r²SCAN predicts that F in an interstitial position in cubic ceria (remark: the guest may have taken a host atom's site) has a d$_{min}$(F–Ce), q = +3 of 2.42 Å.